Simulation summary

Compound  Case  Method  Remark  Result
distorted form of the adsorbate-free c-TaN(100) surface  Ru atom (bonded to 7 C, and to Ta of the surface) of intact adsorbed Ru(EtCp)2, areal coverage of 0.65 per square nanometer  r2SCAN ΔSCF on r2SCAN+rVV10 geometries  not checked against measurements; the thin slab distorts; the surface is metastable, as it has a lower form; a lower magnetic state wasn't used; partly dissociated, with a bond stretched by over 18%; the slab is probably too thin, so it may be 0.4 eV off; a bond of the surface opens; less sure for a transition metal in a compound  core-level Ru 3d5/2 binding-energy shift (relative to Ru bonded to 10 C in gaseous Ru(EtCp)2, after adding the adsorbate-free surface's work function) -2.67 eV; initial-state part of the Ru 3d5/2 shift (relative to Ru bonded to 10 C in gaseous Ru(EtCp)2, after adding the adsorbate-free surface's work function) -0.13 eV; final-state (screening) part of the Ru 3d5/2 shift (relative to Ru bonded to 10 C in gaseous Ru(EtCp)2, after adding the adsorbate-free surface's work function) -2.54 eV
amorphous InGaZnO₄ surface with OH at an areal density of 6.9 nm⁻²  Ru atom (in a molecule with no bond to the surface; bonded to 10 C) of intact adsorbed RuCp2, areal coverage of 0.86 per square nanometer  PBEsol ΔSCF on r2SCAN+rVV10 geometries  not checked against measurements; one small patch, and a learned potential made the glass; the surface is metastable, as it has a lower form; less sure for a transition metal in a compound  core-level Ru 3d5/2 binding-energy shift (relative to Ru bonded to 10 C in gaseous RuCp2) -0.48 eV